Simulation summary

At the DFT-r2SCAN level, an ordered alloy with calcium at a site fraction x = 1/16 on the tungsten sublattice of W (wolfram) (Im-3m, no. 229) (charge-neutral W15Ca cell with Pm-3m symmetry, uniaxial tensile loading along [100], all other stress components relaxed to zero) shows an interatomic distance for the most elongated W–W neighbor pair under 12.5% tensile strain of 3.729 Å, an interatomic distance for the most elongated W–W neighbor pair under 15% tensile strain of 3.852 Å and an interatomic distance for the most elongated W–W neighbor pair under 17.5% tensile strain of 3.978 Å.